{"compound": "LaCd2SnGe", "space_group": "I4mm", "method": "DFT-LDA", "near-Fermi-level density of states (DOS, window half-width ≈ 0.2 eV) [states/eV per atom]": 0.306}
{"compound": "HfNb2Ru3N6", "space_group": "P312", "method": "WC", "near-Fermi-level density of states (DOS, window half-width ≈ 0.4 eV) [states/eV per atom]": 0.499}
{"compound": "Zn5Ga2S8", "space_group": "I-4m2", "method": "DFT-LDA", "remark": "doubtful: it includes the strain energy of another functional's geometry", "formation enthalpy [eV atom⁻¹]": -0.89}
{"compound": "rock-salt TiC", "space_group": "Fm-3m", "system": "+1.5% uniaxial strain along [001]", "method": "HSE03", "calculated band gap Eg [eV]": 0.00}
{"compound": "BaY2Se3", "space_group": "P-3m1", "method": "DFT (PBEsol)", "formation enthalpy [eV atom⁻¹]": -1.93}
{"compound": "CdZn3Se3Te", "space_group": "R3m", "method": "DFT-LDA", "Debye temperature from elastic constants [K]": 239.9}
{"compound": "SnAs (tin arsenide)", "space_group": "P63/mmc", "method": "hybrid DFT (HSE06)", "near-Fermi-level density of states (DOS, window half-width ≈ 0.2 eV) [states/eV per atom]": 0.203}
{"compound": "Si5C", "space_group": "P-6m2", "system": "uniaxial ε_[1-100] = -3%, ε⊥ = 0", "method": "PET-OMAD-S (machine-learned potential)", "remark": "without LO-TO splitting", "highest optical phonon frequency at Γ [cm^-1]": 734}